DFT results

crystal  case  functional  remark  result
Si(111), with one H on each top Si atom  etch step (*Si)3SiF + H2O(g) → (*Si)2SiF(OH) + *SiH (H2O breaking the Si-Si back bond), 1.15 nm² cell  transition-state theory on ωB97M-V//r2SCAN+rVV10 with a CCSD(T) cluster correction  r2SCAN+rVV10 missed its lab check on barriers  log10 of the pseudo-first-order rate constant in s⁻¹ per free site, from the gas at 1 Torr and 25 °C -25.6; log10 of the pseudo-first-order rate constant in s⁻¹ per free site, from the gas at 1 Torr and 250 °C -13.7; log10 of the pseudo-first-order rate constant in s⁻¹ per free site, from the gas at 1 Torr and 600 °C -7.1; log10 of the kinetic constant in s⁻¹ for the adsorbed molecule passing over the barrier at 25 °C -19.4; log10 of the kinetic constant in s⁻¹ for the adsorbed molecule passing over the barrier at 250 °C -6.5
α-cristobalite SiO2(101) with 4.9 single silanols per nm²  reaction O-SiH2I* + NH2 → O-SiHI* + NH3 (hydrogen abstraction by a radical; following O-H* + SiH2I2 → O-SiH2I* + HI; the grafted Si is bonded to one O of the surface), 1.63 nm² cell  transition-state theory on HSE06-D3(BJ)//r2SCAN+rVV10 with a CCSD(T) cluster correction  not checked against measurements; depends by tenths of an eV on whether the radical is hydrogen-bonded; depends on whether the radical takes a hydrogen bond  log_10 r for barrier crossing from the gas phase (r in s⁻¹ per unoccupied site, p = 1 Torr, T = 200 °C) 4.8; log_10 r for barrier crossing from the gas phase (r in s⁻¹ per unoccupied site, p = 1 Torr, T = 300 °C) 4.4; log_10 r for barrier crossing from the gas phase (r in s⁻¹ per unoccupied site, p = 1 Torr, T = 400 °C) 4.1; base-10 log of the elementary-step rate constant, in s⁻¹, from the adsorbed initial state at 100 °C 8.3; base-10 log of the elementary-step rate constant, in s⁻¹, from the adsorbed initial state at 200 °C 9.0; base-10 log of the elementary-step rate constant, in s⁻¹, from the adsorbed initial state at 300 °C 9.5